Mg2TeSe (space group P4/mmm) was studied in vdW-DF3-opt1, where its calculated band gap equals 0.79 eV.
MoO2I2 (space group C2/c, #15) was studied in HSE06 hybrid DFT (remark: doubtful), where its calculated band gap equals 0.24 eV.
ZrTe2 (space group R-3m) (-2.4% uniaxial strain along [11-20]) was studied in HSEsol+SOC, where its calculated band gap equals 0.00 eV.
AcGaF6 (space group R-3m, #166) was studied in HSE06 hybrid DFT, where its calculated band gap equals 8.56 eV.